Simulation summary

| Crystal | Case | Method | Remark | Result |
|---|---|---|---|---|
| unsupported (-111) nanosheet comprising 6 cationic layers of m-ZrO2 (P21/c) | bare, doped with 1 La for Zr and 1 interstitial H per 44 Å² cell, dopants in the second cation layer | PBEsol on r2SCAN+rVV10 geometries | not checked against measurements | solution energy E_sol referenced to h-La2O3, H2O and m-ZrO2 0.592 eV per La; doping-induced change in the vacuum level difference (dopant-side surface minus opposite surface) 0.57 eV |
| slab model of the tetragonal HfO2 (101) surface (P42/nmc, free-standing, 6 cation layers) | bare slab with 2 La replacing surface-layer Hf and 1 oxygen vacancy per 45 Å² in-plane cell, indices in the 3.6 × 3.6 × 5.2 Å basis | r2SCAN+rVV10 | not checked against measurements; the doped film is only metastable | energy of solution of lanthanum from hexagonal La2O3, forming monoclinic HfO2 -1.115 eV per La; doping-induced change in the vacuum level difference (dopant-side surface minus opposite surface) -0.52 eV |
| unsupported (-111) nanosheet comprising 6 cationic layers of m-Hf0.5Zr0.5O2 (P21/c) | Hf and Zr in alternate planes, bare, doped with 1 La for Hf and 1 interstitial H per 44 Å² cell, dopants in the middle layers | one-shot HSE06 on r2SCAN+rVV10 orbitals and geometries | not checked against measurements | solution energy E_sol referenced to h-La2O3, H2O and m-HfO2 0.986 eV per La |